First-principles data

Task: estimate the scalar-relativistic PBE0 result for an isolated pair of neutral Na and Re atoms (lowest electronic state found, relative to the separate atoms) (remark: not checked against measurements; lacks spin-orbit coupling, which matters here).
Answer: interaction energy (1.5 Å apart) 12.97 eV, interaction energy (1.6 Å apart) 9.207 eV, interaction energy (1.8 Å apart) 4.693 eV, interaction energy (2 Å apart) 2.236 eV, interaction energy (2.2 Å apart) 0.930 eV and interaction energy (2.4 Å apart) 0.261 eV

Q: What does r2SCAN+rVV10 give for one NH3 molecule in densified non-crystalline SiO2 (remark: not checked against measurements; the glass is a bond-switching model)?
A: The solution energy at the lowest site (from the free gas, negative if bound, median over 5 cells) is -0.62 eV and the solution energy at the lowest site with zero-point energy (from the free gas, negative if bound, median over 5 cells) is -0.47 eV.

Q: What does PBEsol on HSE06 geometries give for the Zn_Si–H_i center in c-elemental silicon (charge 0, spin 1/2, about C1 symmetry, nucleus: H with 1 Si at 1.48 Å and 1 Zn at 1.75 Å, part of the defect, 3.23 Å from the atom with the most spin) (remark: probably depends on the cell's size)?
A: The isotropic ¹H hyperfine coupling a is -0.83 MHz, the axial ¹H hyperfine coupling b (A∥ = a + 2b) is -0.71 MHz and the net spin on the atom (in its Voronoi cell) is 0.008 electrons.

Q: What does rev-vdW-DF2//r2SCAN+rVV10 give for hexafluoroacetylacetone (enol) adsorbed on AlN(0001), with NH2 on three in four of the top Al atoms and NH3 on the rest (coverage 1.00 per nm², reacted: split into C5HO2F6 (unbound) and H (on N), 1 O-H bond opened) (remark: not checked against measurements; the slab has an unscreened polarization field; other products may be lower)?
A: The reactive adsorption energy from the gas (negative if exothermic) is -1.18 eV.

Task: estimate the GGA-PBEsol result for tetragonal (P42/nmc) HfO2 with Al on 3.12% of the cation sites and Nb on 3.12% of the cation sites (stress-free, one quasi-random Hf30AlNbO64 cell) (remark: the same calculation in r2SCAN+rVV10 missed its lab check; the tetragonal cell is distorted, and is tetragonal only on average; the cell is held, and may deform if free; functionals disagree widely).
Answer: mean static permittivity (at fixed strain) 30.2, lowest principal static permittivity (at fixed strain) 18.7, middle principal static permittivity (at fixed strain) 24.9 and highest principal static permittivity (at fixed strain) 47.2

Q: What does ωB97M-V//ωB97X-D3(BJ) give for gaseous WF3 (name: tungsten trifluoride)?
A: The W 6s share of the extra electron's orbital in the relaxed anion is 52 %, the W 5d share of the extra electron's orbital in the relaxed anion is 44 % and the root-mean-square radius of the extra electron's orbital in the relaxed anion is 2.0 Å.

Task: estimate the transition-state theory on rev-vdW-DF2//r2SCAN+rVV10 result for the reaction MoCl5 → MoCl4* + Cl* at a full inhibitor layer of (dimethylamino)trimethylsilane (bound by SiMe3(NMe2) + H* → SiC3H9* + C2H7N; 3.9 per nm²), less one molecule per cell, on amorphous Ta2O5 surface with an OH density of 4.7 nm⁻² (10 Pa gas pressure, 1.27 nm² cell) (remark: not checked against measurements; a higher saddle may lie on the way; a product has no bond to the surface, and might desorb; an unconfirmed saddle; one patch of a glass that a learned potential made; the slab has a lower form; with estimated vibrations).
Answer: log10 of the reverse rate constant in s⁻¹ (400 °C) 3.0

Task: estimate the r2SCAN+rVV10 result for adsorbed Cr(CO)6 on clean anatase-TiO2(101) (associative (non-dissociative) adsorption at 0.86 nm⁻²).
Answer: net Bader charge on the adsorbate 0.01 e and vacuum level shift on adsorption -0.57 eV

Task: estimate the r²SCAN result for S substituting for Ru at the Σ7 (321)[-111] symmetric tilt grain boundary in CsCl-type RuAl (most stable site, one solute atom per 1.00 nm²).
Answer: shortest S-Ru distance from the solute 2.33 Å, shortest S-Al distance from the solute 2.43 Å, Bader charge of the S solute -1.28 e and Voronoi volume of the S solute 16.0 Å³

Task: estimate the LAK on r2SCAN geometries result for an O atom (bonded to 1 In and 3 Zn at 1.94 to 2.10 Å) in amorphous indium-zinc oxide (1:2 In:Zn) (defect-free, melt-quenched sample 2) (remark: such values missed their lab check; a learned potential made the glass).
Answer: quadrupole coupling C_Q of ¹⁷O 2.12 MHz

Task: estimate the PBE0-D3(BJ)//ωB97X-D3(BJ) result for the gas-phase ion-pair formation e⁻ + SiH2Me → SiHMe⁺ + H⁻ + e⁻ (remark: not checked against measurements).
Answer: thermochemical threshold energy at 0 K 10.54 eV

Q: What does optB88-vdW//rev-vdW-DF2 give for SiHF(ads) → SiF(ads) + H(ads) on Si-terminated Mo3Si(110) (remark: the same calculation in rev-vdW-DF2 missed its lab check; the top lies below the separated reactants or products)?
A: The activation barrier from the adsorbed reactant is 0.21 eV.

Q: What does PBEsol ΔSCF on r2SCAN+rVV10 geometries give for a Hf atom (bonded to 4 N, and to O of the surface) of intact adsorbed Hf(NMe2)4 on OH-terminated amorphous HfO2 (6.7 OH nm⁻²) (θ = 0.84 nm⁻²) (remark: its lab check passed, but had no case like this; one small patch, and a learned potential made the glass; at best metastable, as a reacted form is lower; a bond of the surface opens; less sure for a transition metal in a compound)?
A: The core-level Hf 4f7/2 binding-energy shift (relative to the substrate's own line) is -0.44 eV.

Task: estimate the PBE0-D3(BJ)//ωB97X-D3(BJ) result for the reactant complex of the gas-phase abstraction Ru(EtCp)2 + OH → Ru(cyclo[C(CHCH3)CHCHCHCH])(EtCp) + H2O (2S+1 = 2) (remark: not checked against measurements).
Answer: enthalpy at 298 K relative to the separated reactants -22.2 kJ/mol

Q: What does ωB97M-V//ωB97X-D3(BJ) give for gaseous IO (name: iodine monoxide)?
A: The change in the cation's energy on relaxing from the neutral's geometry is -0.11 eV and the change in the anion's energy on relaxing from the neutral's geometry is -0.05 eV.

Q: What does PBE0-D3(BJ)//ωB97X-D3(BJ) give for the gas-phase dissociative electron attachment e⁻ + BBr3(OMe2) → BBr3⁻ + Me2O (remark: not checked against measurements)?
A: The thermochemical threshold energy at 0 K is -0.43 eV.

Task: estimate the r2SCAN on HSE06 geometries result for Mg_Si in β-trisilicon tetranitride (charge 0, spin 1, about Cs symmetry, nucleus: N with 2 Si at 1.73 to 1.74 Å and 1 Mg at 1.98 Å, with the most spin) (remark: in a test radical the isotropic part was over 25% off the all-electron value).
Answer: isotropic ¹⁴N hyperfine coupling a 21.0 MHz and axial ¹⁴N hyperfine coupling b (A∥ = a + 2b) 16.7 MHz

Q: What does r2SCAN+rVV10 give for the reaction Si-O + H2O → Si-OH + H-O of one molecule with one Si-O bond in Si4O5N2 with an amorphous structure (for one 1.65 Å Si–O bond selected for low transition-state energy, attacked Si coordinated by 2 O and 2 N, leaving O by 2 Si, Si–O–Si angle 91°) (remark: this method missed its lab check on reaction energies; a learned potential made the glass)?
A: The free energy of reaction (each gas at 1 bar, 25 °C) is -0.65 eV, the free energy of reaction (each gas at 1 bar, 400 °C) is -0.02 eV and the free energy of reaction (each gas at 1 bar, 900 °C) is 0.76 eV.

Q: What does DD-RSH-CAM give for interstitial Cu in alpha-AlF3 (R-3c) (remark: a lower state may be missing; this method missed its lab check on levels)?
A: The emission width at 300 K (electron capture at charge +2) is 0.93 eV.

Q: What does r2SCAN with half a core hole give for an O atom (neighbours Ga at 1.86 Å (which has 4 O), Zn at 2.02 Å (4 O), Zn at 2.08 Å (4 O), Zn at 2.17 Å (4 O); 2.56 Å from the defect) at an O vacancy (charge +2; the missing O was bonded to 1 In and 2 Ga; nearest metals Ga at 2.4 Å, Zn at 2.7 Å, Ga at 2.7 Å, In at 2.8 Å and Zn at 2.8 Å) in amorphous phase of InGaZnO4 (3 K/ps quench) (convolved with a 1 eV broadening function, energies calibrated on the observed peak of ZnO) (remark: such values missed their lab check; a learned potential made the glass)?
A: The peak energy of the O K-edge absorption (5th of 5 peaks) is 546.8 eV.

Q: What does r2SCAN-D4//ωB97X-D3(BJ) give for the gas-phase reaction NH3 + Si(OH)3(Si(OH)3) → SiH(OH)3 + Si(OH)3(NH2) (second reactant: a molecular model of an oxygen vacancy, which is an Si-Si bond; surface modeled: silica) (remark: not checked against measurements)?
A: The reaction enthalpy at 298 K is -89.1 kJ/mol.

Q: What does r2SCAN-D4//ωB97X-D3(BJ) give for the gas-phase dissociation GeH2(CO) → GeH(CO) + H (remark: not checked against measurements)?
A: The bond dissociation energy at 0 K is 2.60 eV.

Q: What does r²SCAN give for an O atom (bonded to 2 Ga and 1 Zn; 2.80 Å from the defect) at interstitial H (charge -1; as H on metal; nearest metals Zn at 1.6 Å, In at 1.9 Å, In at 3.0 Å, Zn at 3.3 Å and Zn at 3.3 Å) in amorphous multicomponent oxide with In, Ga and Zn cations in a mole ratio of 2:2:1 (remark: not checked against measurements; a learned potential made the glass; usually not the lowest form at this charge; includes a lasting rearrangement of the glass; without the cell's charged background, about 0.2 eV higher per unit of positive charge; with the core hole its sign may differ)?
A: The initial-state O 1s binding-energy shift (relative to its element's mean in the defect-free film) is -0.49 eV and the initial-state O 1s binding-energy shift (relative to the same atom without the defect) is -0.10 eV.

Task: estimate the LAK on r2SCAN geometries result for a Zn atom (bonded to 4 O; 3.03 Å from the defect) at interstitial H (charge -1; as H on metal; nearest metals In at 2.0 Å, In at 2.0 Å, In at 2.3 Å, Zn at 3.0 Å and Zn at 3.0 Å) in amorphous In-Ga-Zn oxide (In:Ga:Zn = 4:2:3) (remark: such values missed their lab check; a learned potential made the glass; usually not the lowest form at this charge; includes a lasting rearrangement of the glass).
Answer: quadrupole coupling C_Q of ⁶⁷Zn 27.4 MHz

Task: estimate the HSE06 ΔSCF on r2SCAN geometries result for an O atom (neighbours Ga at 2.01 Å (which has 6 O), In at 2.17 Å (6 O), Zn at 2.22 Å (5 O), In at 2.26 Å (5 O)) in amorphous multicomponent oxide with In, Ga and Zn cations in a mole ratio of 2:1:2 (defect-free, melt-quenched sample 4) (remark: not checked against measurements; a learned potential made the glass).
Answer: core-level O 1s binding-energy shift (relative to its element's mean in the defect-free film) -0.30 eV

Q: What does r²SCAN give for a pair of substitutional tantalum (replacing copper) and interstitial boron atoms in copper (Fm-3m) (separated by 4.14 Å, 1 host atom adjacent to both, 6 Cu around B, 108-site supercell) (remark: not checked against measurements; the lone B has another site of nearly the same energy)?
A: The binding energy (positive if they attract) is -0.015 eV.

Q: What does r2SCAN+rVV10 give for the etch step (*Ge)(*GeH)2GeH + H2O(g) + H2O(g) → (*GeH)2GeH(OH) + *GeH + H2O(g) (H2O breaking the Ge-Ge back bond, with a second H2O as the proton's relay) on hydrogen-terminated germanium (110) with one Ge-H bond per top-layer atom (simulation cell of 1.36 nm²) (remark: this method missed its lab check on barriers)?
A: The activation barrier (from the adsorbed state) is 1.74 eV, the transition-state energy (relative to the separated reactants) is 1.19 eV and the reverse barrier (from the adsorbed products) is 0.74 eV.

Q: What does ωB97M(2)//PBE0-D3(BJ) give for the gas-phase reaction Se(hmds)2 → Se(hmds) + hmds (hmds: bis(trimethylsilyl)amido) (remark: not checked against measurements)?
A: The bond dissociation enthalpy at 298 K is 242.8 kJ/mol.

Task: estimate the RPBE//rev-vdW-DF2 result for atomic H adsorbed on Mo(110) precovered with 9.1 H per nm² (1.75 nm² cell) (remark: the same calculation in rev-vdW-DF2 missed its lab check on clean surfaces).
Answer: formation energy (against H2(g)) -0.61 eV

Task: estimate the rev-vdW-DF2 result for the reaction CH2CCH* → CH2C* + CH* on Ru/Si-terminated CsCl-type RuSi(110).
Answer: C-C distance in the transition state (breaking bond) 1.91 Å, magnitude of the transition state's imaginary frequency (rigid slab) 494 cm-1, net Bader charge on the adsorbate in the transition state -1.83 e and zero-point correction to the forward barrier -0.06 eV

Q: What does harmonic transition-state theory on optB88-vdW//rev-vdW-DF2 give for the reaction Al(N(CH3)2)2(Cp)* → Al(N(CH3)2)(Cp)* + N(CH3)2* on Al-terminated γ-TiAl(110) (remark: the same calculation in rev-vdW-DF2 missed its lab check on barriers)?
A: The log10 of the forward rate constant in s⁻¹ (200 °C) is 9.2, the log10 of the forward rate constant in s⁻¹ (300 °C) is 9.9, the log10 of the forward rate constant in s⁻¹ (400 °C) is 10.4, the log10 of the backward rate constant in s⁻¹ (300 °C, per site at unit coverages) is 6.1 and the log10 of the reaction probability per collision from the gas (300 °C) is 0.0.

Task: estimate the PBE0-D3(BJ)//ωB97X-D3(BJ) result for the gas-phase dissociative ionization e⁻ + AcOtBu → (CH3)3COCO + CH3⁺ + 2 e⁻ (parent molecule: tert-butyl acetate).
Answer: thermochemical threshold energy at 0 K 13.84 eV